r²SCAN gives Ba12SrCa3Ru8O36 (P-3m1) a mean atoms-in-molecules (AIM) basin volume for Ba of 23.5 Å3, a mean atoms-in-molecules (AIM) basin volume for Sr of 15.6 Å3, a mean atoms-in-molecules (AIM) basin volume for Ca of 10.5 Å3, a mean atoms-in-molecules (AIM) basin volume for Ru of 9.6 Å3 and a mean atoms-in-molecules (AIM) basin volume for O of 13.6 Å3.